r2SCAN+rVV10 predicts that an ultrathin sheet of 1T-titanium ditelluride (number of layers: 1) (remark: doubtful: it includes the strain energy of another functional's geometry) has an E_f of -0.74 eV per atom.

PBEsol predicts that AlCuHg2Te4 in Pmn2_1 has an E_f of -0.19 eV per atom.

PBEsol gives BaSeSr3Te3 in Amm2 an E_f of -1.81 eV per atom.

r2SCAN gives Fe3Ge3Mn2 in R-3m (remark: doubtful) an E_f of 0.15 eV per atom.